Calculated properties

Formula; System; Method; Remark; Lattice constant along the metal-oxygen chain axis [Å]; Lattice constant along the halogen-bridged axis [Å]; Thickness measured from the bottom atomic plane to the top atomic plane [Å]; Metal dimerization (long minus short metal-metal distance across the halogen bridges) [Å]; 2D polarization (in-plane) [pC/m]; Z_eff per metal atom over its polar displacement [e]
NbOI2-type phase of monolayer NbOI2; relaxed from a polar start; DFT-PBEsol; not checked against measurements; 3.860; 7.466; 4.55; 1.245; 45; 10.4